First-principles data

Compound	Space group	Case	Theory	Remark	Result	experiment
HfMnIrRh	F-43m	-	r²SCAN	-	elastic Debye temperature 311.2 K	-
Sr<sub>2</sub>Pd<sub>3</sub>CdBi<sub>4</sub>	P-4m2	-	HISS	-	calculated band gap 0.00 eV	-
TaAlCo<sub>4</sub>Mo<sub>2</sub>	P-4m2	-	RPA@r2SCAN	-	formation energy 0.09 eV/atom	-
CoFe	C2/m	-	PBEsol	-	net magnetic moment 0.31 μB/atom	CoFe (Pm-3m): saturation moment per atom = 2.42 μB (ordered alloy)
Lu<sub>6</sub>MoO<sub>12</sub>	R-3	using the Sc<sub>6</sub>MoO<sub>12</sub> cell parameters	PET-OMAD-S (machine-learned potential)	-	shear modulus (Hill average) 64.31 GPa; Young's modulus (Hill average) 174.8 GPa; elastic constant C11 314.5 GPa; elastic constant C12 193.9 GPa; elastic constant C13 140.4 GPa; elastic constant C33 294.9 GPa	-
IrN<sub>2</sub>	P2<sub>1</sub>/c	-	HSE06	-	calculated smallest direct gap 1.773 eV; hole mass (harmonic mean over directions) 0.382 m_e	-
S	Cmcm	at 4.5 GPa	vdW-DF2	doubtful	hole mass (harmonic mean over directions) 0.446 m_e	-
TiVIr<sub>6</sub>	P-6m2	under an applied pressure of 5 GPa	r²SCAN	-	lattice constant a 5.418 Å; lattice constant c 4.353 Å; density 18.79 g/cm³; mean distance to the nearest neighbour 2.678 Å; shortest distance from V to its first shell of neighbours 2.675 Å; longest distance from V to its first shell of neighbours 2.709 Å	-